Crystal & Symmetry & Case & Method & Result \\
\hline
La2MgPd4Si3 & P-4m2 & - & DFT (r2SCAN) & rigidity modulus 39.0 GPa; Young's modulus 105 GPa; ν 0.35; calculated density 7.13 g cm⁻³; bulk modulus 114 GPa; Ranganathan–Ostoja-Starzewski anisotropy index 0.82 \\
Sc$_2$Hf$_2$Rh$_3$ & R$\bar{3}$m, no. 166 & - & DFT (r2SCAN) & CIE 1976 lightness 75; redness (a*) -3; color parameter b* 13; C* value in CIELAB color space 14 \\
Ca$_2$Y$_3$NpN$_6$ & C2/m, no. 12 & - & DFT (r2SCAN) & total magnetic moment per atom 0.00 μB/atom \\
AgSbCl$_6$ & P4$_2$/m, no. 84 & 121Sb Mössbauer spectrum & r2SCAN+rVV10 & Sb IS vs. InSb 4.37 mm/s; Mössbauer quadrupole coupling of antimony 1.35 mm/s; antimony electric field gradient (V$_{zz}$) -3.07 ×10²¹ V/m²; asymmetry parameter of the electric field gradient at Sb 0.07 \\
Ag$_{15}$In$_4$Sn & P4/mmm, no. 123 & - & DFT (r2SCAN) & theoretical energy gap including spin-orbit interaction 0.00 eV \\
Sr4MnRuO8 & P4/mmm & - & r2SCAN+U & number of 3d electrons per manganese atom in filled states 4.8; mean energy of the filled manganese 3d states measured from the Fermi level -4.70 eV; number of 4d electrons per ruthenium atom in filled states 5.8; mean energy of the filled ruthenium 4d states measured from the Fermi level -4.50 eV; number of 2p electrons per oxygen atom in filled states 5.1; mean energy of the filled oxygen 2p states measured from the Fermi level -3.45 eV \\
Hf$_4$MnCuP$_2$ & Pm, no. 6 & - & DFT (r2SCAN) & resistivity–mean free path product along the worst axis 55.1 ×10⁻¹⁶ Ω m²; transport spin polarisation 39 % \\
Pd2CuZn6 & P6/mmm & - & DFT (r2SCAN) & distance between nearest zinc atoms 2.42 Å; distance between nearest copper atoms 2.69 Å; distance between nearest palladium atoms 2.69 Å \\
RbNi(CN)2Br & I4/mmm & - & DFT (r2SCAN) & number of 2p electrons per nitrogen atom in filled states 3.7; occupied N 2p band centre relative to the VBM -4.63 eV; number of 4p electrons per bromine atom in filled states 5.7; occupied Br 4p band centre relative to the VBM -1.83 eV \\
Y$_2$IrAg & P4/mmm, no. 123 & - & DFT (r2SCAN) & unscreened plasma frequency 5.61 eV; root-mean-square Fermi velocity 6.67 ×10⁵ m/s; bulk resistivity × electron mean free path 10.9 ×10⁻¹⁶ Ω m²; smallest intraband plasma frequency 5.50 eV; maximum plasma frequency 5.67 eV; ρλ product along the best axis 10.6 ×10⁻¹⁶ Ω m² \\
Ag4Zn15Al & P4/mmm & - & DFT (r2SCAN) & imaginary part of the interband dielectric function at 0.5 eV 116; imaginary part of the interband dielectric function at 0.75 eV 91; imaginary part of the interband dielectric function at 1 eV 70; imaginary part of the interband dielectric function at 1.25 eV 38; imaginary part of the interband dielectric function at 1.5 eV 23; imaginary part of the interband dielectric function at 2 eV 12 \\
Li$_3$MnN$_2$ & Cmcm, no. 63 & - & DFT (r2SCAN) & largest local spin moment inside an integration sphere 1.56 Bohr magnetons \\
La$_3$YGe$_2$C & Immm, no. 71 & - & DFT (r2SCAN) & Y–C nearest-neighbor distance 2.41 Å; La–C nearest-neighbor distance 2.48 Å; La–Ge nearest-neighbor distance 3.15 Å \\
Rb2Ba3Cu2Sb2S10 & C2/m & - & r2SCAN+rVV10 & E$_{hull}$ 0.0 meV/atom; E$_{coh}$ 4.04 eV per atom; calculated density 4.36 g cm⁻³; ΔH$_f$ (incl. SOC) -1.249 eV per atom \\
V3W3Ge2 & R32 & - & DFT (r2SCAN) & unscreened plasma frequency 3.25 eV; root-mean-square Fermi velocity 3.83 ×10⁵ m/s; bulk resistivity × electron mean free path 18.3 ×10⁻¹⁶ Ω m²; smallest intraband plasma frequency 3.23 eV; maximum plasma frequency 3.29 eV; ρλ product along the best axis 18.0 ×10⁻¹⁶ Ω m² \\
Sc$_4$AgAl$_3$ & I4/mmm, no. 139 & - & DFT (r2SCAN) & CIE 1976 lightness 78; redness (a*) 2; color parameter b* 3; C* value in CIELAB color space 4 \\
plutonium monoselenide (PuSe) & R$\bar{3}$m, no. 166 & - & DFT (r2SCAN) & real part ε$_1$ of the complex permittivity for 633 nm light -1.5; optical dielectric constant (imaginary part, 633 nm) 8.6 \\
CaAu$_8$In$_2$ & C2/m, no. 12 & - & DFT (r2SCAN) & calcium electric field gradient (V$_{zz}$) 0.48 ×10²¹ V/m²; asymmetry parameter of the electric field gradient at Ca 0.73; magnitude of C$_Q$(Ca) 0.478 MHz; highest zero-field quadrupole resonance frequency of the Ca nuclei 0.097 MHz; indium electric field gradient (V$_{zz}$) 4.87 ×10²¹ V/m²; asymmetry parameter of the electric field gradient at In 0.82 \\
Tm$_5$(BO$_3$)$_2$F$_9$ & C2/c, no. 15 & - & DFT (r2SCAN) & electron DOS effective mass 0.90 mₑ; 300 K effective density of conduction-band states N$_C$ 2.1e+19 per cm³; energy difference between the first and second conduction bands 0.43 eV; hole effective mass m$_p$* 6.6 mₑ; hole density-of-states effective mass 12 mₑ; VB effective density of states at 300 K 1e+21 per cm³ \\
Pd2AgGa2 & P4/mbm & - & DFT (r2SCAN) & elastic stiffness constant C$_{11}$ 188 GPa; elastic stiffness constant C$_{12}$ 110 GPa; elastic stiffness constant C$_{13}$ 120 GPa; elastic stiffness constant C$_{33}$ 195 GPa; elastic stiffness constant C$_{44}$ 56.2 GPa; elastic stiffness constant C$_{66}$ 38.2 GPa \\
YAu$_5$ & F$\bar{4}$3m, no. 216 & - & DFT (r2SCAN) & bare Drude plasma energy 3.65 eV; negative of the ratio of the real to the imaginary part of the permittivity at 633 nm 0.14; solar absorptance at zero transmittance 38 %; luminous transmittance T$_{lum}$ for a 10 nm thin film 22 %; mean ε2 over 800–2500 nm (interband only, no Drude term) 39 \\
YRh6As4 & P-6m2 & - & DFT (r2SCAN) & real part ε$_1$ of the complex permittivity for 633 nm light 11; optical dielectric constant (imaginary part, 633 nm) 22 \\
Fr$_2$NaLaBr$_6$ & Fm$\bar{3}$m, no. 225 & - & r2SCAN+rVV10 & formation energy from the elements -2.10 eV per atom \\
NbFe$_4$P$_2$ & P4$_2$/mnm, no. 136 & - & DFT (r2SCAN) & average Bader charge of Nb 1.36 e; average Bader charge of Fe 0.22 e; average Bader charge of P -1.12 e \\